Computed values

[OFR2] tetragonal Hf2Mo [I4/mmm], keeping the Ti2Mo lattice: electronic density of states near the Fermi level (within about 0.2 eV) = 1.274 states/eV per atom, mean carrier speed at the Fermi energy = 3.807 10⁵ m/s
[GGA-PBEsol] tetragonal Lu3CoNi2 [P4/mmm]: electronic density of states near the Fermi level (within about 0.4 eV) = 0.636 states/eV per atom, spin polarisation in the vicinity of the Fermi level = -0.06 %, highest Gamma-point phonon wavenumber of the calculated cell = 166.7 cm^-1, largest on-site spin moment = 0.500 Bohr magnetons
[LDA] monoclinic HfTh2O3I6 [Cm]: formation energy = -2.5 eV atom⁻¹
[SevenNet-l3i5 (machine-learned potential)] hexagonal SrCuSb [P63/mmc]: average volume per atom = 27 Å3/atom
[r²SCAN+D3(BJ)-ATM] tetragonal Ag2Rh5 [I4/mmm], +2% [001] uniaxial strain: electronic density of states near the Fermi level (within about 0.2 eV) = 1.107 states/eV per atom, energy relative to the unstrained structure = 3.261 meV atom⁻¹, uniaxial stress σ (positive in tension) = 3.565 GPa
[PET-OMat-S (machine-learned potential)] GaAl3N2P2 [P3m1]: bulk modulus K = 104 GPa
[r²SCAN+D3(BJ)] trigonal Ge3Ga3Sb3Se2S [P31m]: CBM effective mass = 0.20 m0
[rigid-ion Morse (force field)] orthorhombic Si3GeO8 [Pmmm]: lowest Γ-point phonon frequency excluding acoustic modes (imaginary reported as negative) = 165.7 cm^-1
[PET-OMat-S (machine-learned potential)] tetragonal MoRu2RhAl2 [P4mm]: Voigt–Reuss–Hill shear modulus = 99.04 GPa, aggregate Young's modulus Y (VRH) = 257.8 GPa, elastic tensor component C11 = 328.0 GPa, elastic tensor component C12 = 127.5 GPa, elastic tensor component C13 = 189.1 GPa, elastic tensor component C33 = 282.0 GPa
[PET-OMat-S (machine-learned potential)] B2 rhodium aluminide, -1% [110] uniaxial strain (remark: without LO-TO splitting): highest optical phonon frequency at Γ = 283 cm^-1
[r²SCAN+SOC] Ba4SSe3 [Cmmm], +1.2% biaxial strain in the (100) plane: energy relative to the unstrained structure = 2.406 meV atom⁻¹, average of the two in-plane principal stresses (tension taken as positive) = 0.884 GPa
[r²SCAN] tetragonal silver monoxide: length of lattice vector a = 6.828 Å, c lattice constant = 9.225 Å, mass per unit volume = 7.651 g cm⁻³, average nearest-neighbor distance = 2.056 Å [experiment: a = 6.833, c = 9.122 Å (tetragonal, neutron powder diffraction); AgO (P21/c): density 7.483 g/cm³ (298 K)]